HSE06+D3 gives Na4CaBi2 in I-42d a formation energy of -0.55 eV per atom.
r²SCAN+rVV10 gives (C2H6)(CH4)(AsClF2)·2HF in P1, triclinic a formation energy of -0.79 eV per atom.
revTPSS predicts that TaSc2C2N in P-3m1, trigonal has a formation energy of -1.21 eV per atom.
r²SCAN+rVV10 predicts that NaInSb2 in P-421m has a formation energy of -0.27 eV per atom.